rev-vdW-DF2//r2SCAN+rVV10 gives the reaction Ru(chd)(CO)3 → Ru(chd)(CO)2* + CO (Ru(chd)(CO)3 = tricarbonyl(1,3-cyclohexadiene)ruthenium) on amorphous SiO2 with 4.1×10¹⁴ OH/cm² (in-plane cell area 1.45 nm²) (remark: r2SCAN+rVV10 missed its lab check on barriers; a lower path may exist; one patch of a glass that a learned potential made; the slab has a lower form) an activation barrier relative to the adsorbed state of 1.80 eV and a ΔE‡ relative to the separated reactants of 0.99 eV.